At the HSE06 on r2SCAN geometries level, an In atom (neighbours O at 2.05, 2.09, 2.12, 2.21, 2.40 and 2.42 Å; nearest metal Zn at 3.12 Å; 3.22 Å from the defect) at interstitial H (charge 0; as H on metal; nearest metals Zn at 1.8 Å, Ga at 2.2 Å, Zn at 2.4 Å, Zn at 2.6 Å and Ga at 2.7 Å) in amorphous InGaZnO4 cooled from the melt at 3 K/ps (remark: a learned potential made the glass; this method's Ga and In couplings were 30 to 70% too small in two measured radicals; the isotropic part lacks core polarization; this form is never the stable one in HSE06) shows a Fermi contact term for ¹¹⁵In of -26.0 MHz, a ¹¹⁵In HFCC (smallest-magnitude principal component) of -25.2 MHz, a ¹¹⁵In A-tensor principal value (middle by absolute value) of -25.6 MHz and a ¹¹⁵In hyperfine interaction along the principal axis of strongest coupling of -27.3 MHz.